DFT results

trigonal SrNi₂O₆ (#162), lattice fixed to that of SrPt₂O₆
functional: DFT-HSE06
theoretical energy band gap: 0.00 eV

orthorhombic MgAgZn₂Te₄ (#40), lattice fixed to that of MgAgZn₂Se₄
functional: DFT-r2SCAN
density of electronic states g(E) within roughly 0.4 eV on either side of the Fermi level: 0.270 states/eV per atom
polycrystalline shear modulus in the Voigt-Reuss-Hill approximation: 19.28 GPa
aggregate Young's modulus Y (VRH): 52.97 GPa
Voigt-Reuss-Hill Poisson ratio ν_VRH: 0.374
vL (polycrystal): 3.813 km s⁻¹
transverse sound velocity vt of the polycrystalline aggregate: 1.713 km s⁻¹

trigonal Cr₆N (#162)
functional: PBEsol+DMFT
maximum long-time d-shell magnetic moment in the paramagnetic phase: 0.355 Bohr magnetons
largest unscreened (instantaneous) d-shell local moment: 2.070 Bohr magnetons
QP mass enhancement: 1.451

trigonal HfTi₂Se₆ (#163)
functional: rev-vdW-DF2
density of electronic states g(E) within roughly 0.4 eV on either side of the Fermi level: 0.353 states/eV per atom
E − E(P3̄1m order, 67% unlike pairs): -0.309 meV atom⁻¹

tetragonal BaYSe₂H (#123), lattice fixed to that of BaYSe₂F
functional: PET-MAD-S 1.6+D3(BJ) (machine-learned potential)
bulk elastic modulus: 45 GPa

monoclinic Ti₇MnB₈ (#8)
functional: PET-OMat-S (machine-learned potential)
polycrystalline shear modulus in the Voigt-Reuss-Hill approximation: 176.3 GPa
aggregate Young's modulus Y (VRH): 400.4 GPa
Voigt-Reuss-Hill Poisson ratio ν_VRH: 0.136
vL (polycrystal): 9.332 km s⁻¹
transverse sound velocity vt of the polycrystalline aggregate: 6.058 km s⁻¹
θD from elastic constants: 909.3 K

tetragonal Ta₃Ru (#123), +1.5% isotropic strain within the (001) plane
functional: DFT-r2SCAN
atomic volume: 17.1 Å³/atom

ScNbO4 (C2/c)
functional: SevenNet-0 (machine-learned potential)
minimum optical phonon frequency ω_min at the Γ point (imaginary modes negative): 99.09 cm⁻¹